Calculated properties

r2SCAN+rVV10 gives Ba3Se2S in P-3m1 a volume of 34.9 Å³/atom.